wurtzite ZnO, Bi_Zn, net spin 1 μB at charge +2 and 0 μB at charge +1 by HISS + one-dimensional multiphonon theory with HSE06 coupling (remark: other routes probably dominate; depends on where the coupling is taken; such values missed their lab check badly, and real capture can be far faster) → σ_p(T = 300 K) for direct multiphonon capture of a hole at a defect of charge +1 7.3e-20 cm²
wurtzite GaN (space group #186), Ge_Ga-v_Ga, net spin 3 μB at charge +1 and 2 μB at charge 0 by r2SCAN + one-dimensional multiphonon theory with HSE06 coupling (remark: the spin is unsure; from an extrapolated curve; such values missed their lab check badly, and real capture can be far faster) → σ_p(T = 300 K) for direct multiphonon capture of a hole at a defect of charge 0 3.9e-15 cm²
wurtzite AlN, Sc_Al-H_i, net spin 0 μB at charge +1 and 1 μB at charge 0, in a metastable form at charge +1 by HSE06 + one-dimensional multiphonon theory (remark: one charge is never the lowest (negative U); one vibration describes it poorly; depends on where the coupling is taken; such values missed their lab check badly, and real capture can be far faster) → σ_p(T = 300 K) for direct multiphonon capture of a hole at a defect of charge 0 5.8e-16 cm², σ_p(T = 150 K) for direct multiphonon capture of a hole at a defect of charge 0 7.6e-16 cm², σ_p(T = 450 K) for direct multiphonon capture of a hole at a defect of charge 0 5.2e-16 cm², hole capture coefficient C_p at 300 K by direct multiphonon capture, initial charge state 0 5.3e-09 cm³/s, activation energy of the hole capture cross section near 300 K for charge state 0 -0.01 eV
alpha-quartz GeO2 (space group P3121), P on Ge's site, net spin 1 μB at charge 0 and 0 μB at charge -1 by r2SCAN + one-dimensional multiphonon theory with HSE06 coupling (remark: one charge is never the lowest (negative U); from an extrapolated curve; other routes probably dominate; such values missed their lab check badly, and real capture can be far faster) → σ_p(T = 300 K) for direct multiphonon capture of a hole at a defect of charge -1 6.8e-23 cm²
monoclinic ZrO2 (space group #14), C_i, net spin 1 μB at charge +1 and 0 μB at charge 0 by HSE06 + one-dimensional multiphonon theory (remark: one charge is never the lowest (negative U); the host also self-traps holes; from an extrapolated curve; such values missed their lab check badly, and real capture can be far faster) → σ_p(T = 300 K) for direct multiphonon capture of a hole at a defect of charge 0 6.8e-24 cm², σ_p(T = 150 K) for direct multiphonon capture of a hole at a defect of charge 0 1.9e-24 cm², σ_p(T = 450 K) for direct multiphonon capture of a hole at a defect of charge 0 5.5e-23 cm², hole capture coefficient C_p at 300 K by direct multiphonon capture, initial charge state 0 4.3e-17 cm³/s, activation energy of the hole capture cross section near 300 K for charge state 0 0.10 eV
HfZrO4 (space group Pc), Y on Zr's site next to interstitial H, net spin 1 μB at charge +1 and 0 μB at charge 0, in a metastable form at charge 0 by r2SCAN + one-dimensional multiphonon theory with HSE06 coupling (remark: the same atoms are lower as another defect; one charge would lose its carrier to a band; the host also self-traps holes; from an extrapolated curve; such values missed their lab check badly, and real capture can be far faster) → σ_p(T = 300 K) for direct multiphonon capture of a hole at a defect of charge 0 2.4e-18 cm²
4H-SiC, v_C-H_i, on the hexagonal site of C, net spin 1 μB at charge +2 and 0 μB at charge +1, in a metastable form at charge +1 by r2SCAN + one-dimensional multiphonon theory with HSE06 coupling (remark: one charge is never the lowest (negative U); other routes probably dominate; such values missed their lab check badly, and real capture can be far faster) → σ_p(T = 300 K) for direct multiphonon capture of a hole at a defect of charge +1 1.8e-20 cm²
α-Al2O3 (space group #167), Ni_Al, net spin 1 μB at charge 0 and 2 μB at charge -1 by HISS + one-dimensional multiphonon theory with HSE06 coupling (remark: from an extrapolated curve; other routes probably dominate; such values missed their lab check badly, and real capture can be far faster) → σ_p(T = 300 K) for direct multiphonon capture of a hole at a defect of charge -1 4.6e-19 cm²
tetragonal TiSrO3, Ir_Ti, net spin 1 μB at charge 0 and 0 μB at charge -1 by HISS + one-dimensional multiphonon theory with HSE06 coupling (remark: depends on the cell's size; may include a distortion of the host itself; such values missed their lab check badly, and real capture can be far faster) → electron-capture cross section of the 0 charge state at 300 K, direct multiphonon process 4.8e-17 cm²
cubic Y2O3, Zr_Y, on the Y site with 6 O neighbours at a mean 2.28 Å, net spin 0 μB at charge +1 and 1 μB at charge 0, in a metastable form at charge +1 by HSE06 + one-dimensional multiphonon theory (remark: from an extrapolated curve; near or past the s-wave limit, so it only shows fast capture; such values missed their lab check badly, and real capture can be far faster) → electron-capture cross section of the +1 charge state at 300 K, direct multiphonon process 6.7e-14 cm², electron-capture cross section of the +1 charge state at 150 K, direct multiphonon process 8e-14 cm², electron-capture cross section of the +1 charge state at 450 K, direct multiphonon process 6.2e-14 cm², C_n (300 K, direct multiphonon capture, defect charge q = +1 before capture) 1.1e-06 cm³/s, E_σ for electron capture near 300 K, initial charge state q = +1 0.00 eV
α-quartz SiO2, S_O-Li_i, net spin 1 μB at charge 0 and 0 μB at charge -1 by HISS + one-dimensional multiphonon theory with HSE06 coupling (remark: one charge is never the lowest (negative U); depends on where the coupling is taken; such values missed their lab check badly, and real capture can be far faster) → electron-capture cross section of the 0 charge state at 300 K, direct multiphonon process 1.1e-15 cm²
zinc-blende GaAs (space group #216), Si_As-v_As, net spin 0 μB at charge 0 and 1 μB at charge -1 by HISS + one-dimensional multiphonon theory with HSE06 coupling (remark: one charge is never the lowest (negative U); such values missed their lab check badly, and real capture can be far faster) → electron-capture cross section of the 0 charge state at 300 K, direct multiphonon process 1.7e-15 cm²
β-Si3N4 (space group #176), Ge_Si-P_Si, net spin 0 μB at charge -1 and 1 μB at charge -2, in a metastable form at charge -2 by HISS + one-dimensional multiphonon theory with HSE06 coupling (remark: it has rearranged away from the named sites; one charge is never the lowest (negative U); such values missed their lab check badly, and real capture can be far faster) → electron-capture cross section of the -1 charge state at 300 K, direct multiphonon process 2e-19 cm²
monoclinic Ga2O3, C_O-H_i, on the O site with 3 Ga neighbours at a mean 1.91 Å, net spin 1 μB at charge 0 and 0 μB at charge -1 by r2SCAN + one-dimensional multiphonon theory with HSE06 coupling (remark: one charge is never the lowest (negative U); the host also self-traps holes; other routes probably dominate; such values missed their lab check badly, and real capture can be far faster) → σ_p(T = 300 K) for direct multiphonon capture of a hole at a defect of charge -1 5.9e-16 cm²
diamond cubic Si, S_Si-S_Si, net spin 1 μB at charge +1 and 0 μB at charge 0 by HISS + one-dimensional multiphonon theory with HSE06 coupling (remark: depends on the cell's size; from an extrapolated curve; other routes probably dominate; such values missed their lab check badly, and real capture can be far faster) → electron-capture cross section of the +1 charge state at 300 K, direct multiphonon process 5.4e-15 cm²
MgO (space group Fm-3m), B on Mg's site, net spin 1 μB at charge 0 and 0 μB at charge -1 by HISS + one-dimensional multiphonon theory with HSE06 coupling (remark: a lower electronic state was found; one vibration describes it poorly; such values missed their lab check badly, and real capture can be far faster) → electron-capture cross section of the 0 charge state at 300 K, direct multiphonon process 2.3e-23 cm²
monoclinic HfO2 (space group #14), Mg_Hf-v_O, on the O site with 4 Hf neighbours at a mean 2.20 Å, net spin 1 μB at charge -1 and 0 μB at charge -2, in a metastable form at charge -1 by HSE06 + one-dimensional multiphonon theory (remark: depends on where the coupling is taken; such values missed their lab check badly, and real capture can be far faster) → electron-capture cross section of the -1 charge state at 300 K, direct multiphonon process 3.8e-18 cm², electron-capture cross section of the -1 charge state at 150 K, direct multiphonon process 6.8e-19 cm², electron-capture cross section of the -1 charge state at 450 K, direct multiphonon process 8.5e-18 cm², C_n (300 K, direct multiphonon capture, defect charge q = -1 before capture) 3.5e-11 cm³/s, E_σ for electron capture near 300 K, initial charge state q = -1 0.06 eV
rutile TiO2 (space group #136), Ru_Ti, net spin 2 μB at charge 0 and 1 μB at charge -1 by r2SCAN + one-dimensional multiphonon theory with HSE06 coupling (remark: depends on the cell's size; from an extrapolated curve; such values missed their lab check badly, and real capture can be far faster) → electron-capture cross section of the 0 charge state at 300 K, direct multiphonon process 2.5e-16 cm²
diamond (C), Ge_C-Mg_C, net spin 0 μB at charge 0 and 1 μB at charge -1 by DD-r2SCAN + one-dimensional multiphonon theory with HSE06 coupling (remark: it has rearranged away from the named sites; the carrier changes its orbital on the way; from an extrapolated curve; such values missed their lab check badly, and real capture can be far faster) → electron-capture cross section of the 0 charge state at 300 K, direct multiphonon process 1.8e-16 cm²
2H-MoS2, H_i, net spin 0 μB at charge +1 and 1 μB at charge 0 by DD-r2SCAN + one-dimensional multiphonon theory with HSE06 coupling (remark: one vibration describes it poorly; such values missed their lab check badly, and real capture can be far faster) → σ_p(T = 300 K) for direct multiphonon capture of a hole at a defect of charge 0 5.2e-15 cm²